First-principles data

r2SCAN predicts that Cr15Sb in Immm (close pair) has a d_min(Sb–Sb) of 2.615 Å.
r2SCAN predicts that Ti11SbAl4C8 in P-6m2 (middle pair) has a d_min(Sb–Sb) of 4.091 Å.
r2SCAN gives Y8SbB18 in R3m, no. 160 (mid pair) a d_min(Sb–Sb) of 4.407 Å.
r2SCAN gives Ge6Si9Sb in P1, no. 1 (mid pair) a d_min(Sb–Sb) of 3.868 Å.
r2SCAN gives Pb4Sn4Se2SbTe5 in Cm, no. 8 (dopants close together) a d_min(Sb–Sb) of 4.448 Å.